We ran HSE06 ΔSCF on r²SCAN+rVV10 geometries on a C atom (in a molecule with no bond to the surface; bonded to N and 2 C; C-N 1.35 Å, C-C 1.40 to 1.41 Å) of intact adsorbed benzotriazole on trimethylsilylated α-cristobalite SiO2(101) (2.4 OSiMe3/nm², 2.4 OH/nm²) (coverage 0.61 per nm²) (remark: its lab check passed, but had no case like this; one of several forms of this termination) and found that its binding energy Eb of the carbon 1s level with respect to the vacuum level of the surface without adsorbates (calibrated to one measured line) is 291.06 eV.
We ran HSE06 ΔSCF on r²SCAN+rVV10 geometries on a C atom (bonded to 3 H and Al; C-Al 1.94 Å) of intact adsorbed AlMe3 on amorphous HfO2 with 6.7 F per nm² (coverage 0.84 per nm²) (remark: its lab check passed, but had no case like this; one small patch, and a learned potential made the glass; the surface is metastable, as it has a lower form) and found that its binding energy Eb of the carbon 1s level with respect to the vacuum level of the surface without adsorbates (calibrated to one measured line) is 288.33 eV.
When a C atom (in a molecule with no bond to the surface; bonded to 3 H and C; one of 12 alike) of intact adsorbed Hf(OtBu)4 on surface-hydroxylated (0001) α-Al2O3 (areal density of bridging OH = 15.3 nm⁻²) (coverage 0.73 per nm²) is calculated with HSE06 ΔSCF on r²SCAN+rVV10 geometries (remark: its lab check passed, but had no case like this), the binding energy Eb of the carbon 1s level with respect to the vacuum level of the surface without adsorbates (calibrated to one measured line) is 289.25 eV.
We ran HSE06 ΔSCF on r²SCAN+rVV10 geometries on a C atom (in C16H40N4Ta, which has no bond to the surface; bonded to 2 H, N and C; one of 6 alike) of reacted Ta(NtBu)(NEt2)3 (turned into C16H40N4Ta (with H from the slab, with no bond to the surface)) on β-Si3N4(0001) with 6.0 OH and 6.0 NH per nm² (coverage 0.67 per nm²) (remark: its lab check passed, but had no case like this; the surface is metastable, as it has a lower form; other products may be lower) and found that its binding energy Eb of the carbon 1s level with respect to the vacuum level of the surface without adsorbates (calibrated to one measured line) is 291.68 eV.
When a C atom (bonded to 3 H and Al; C-Al 1.95 Å) of intact adsorbed AlMe3 on Si(100)-(2×1), with one F on each dimer atom (coverage 0.85 per nm²) is calculated with HSE06 ΔSCF on r²SCAN+rVV10 geometries (remark: its lab check passed, but had no case like this; at best metastable, as a reacted form is lower), the binding energy Eb of the carbon 1s level with respect to the vacuum level of the surface without adsorbates (calibrated to one measured line) is 288.46 eV.
We ran r²SCAN ΔSCF on r²SCAN+rVV10 geometries on a C atom (in a molecule with no bond to the surface; bonded to 2 H and 2 C; one of 4 alike) of intact adsorbed HexSH on Ru(0001), with a full layer of H in fcc hollows (coverage 0.99 per nm²) (remark: its lab check passed, but had no case like this; the hole is probably overscreened in this small cell) and found that its BE(C 1s) relative to the Fermi edge with single-line experimental calibration is 284.25 eV.
When a C atom (in C12H10Co2O6; bonded to 3 C and Co) of reacted dicobalt hexacarbonyl tert-butylacetylene (rearranged) on hydroxylated (-111) face of monoclinic-phase ZrO2 bearing 4.5 bridging OH groups per square nanometer (coverage 0.75 per nm²) is calculated with HSE06 ΔSCF on r²SCAN+rVV10 geometries (remark: its lab check passed, but had no case like this; other products may be lower), the binding energy Eb of the carbon 1s level with respect to the vacuum level of the surface without adsorbates (calibrated to one measured line) is 289.81 eV.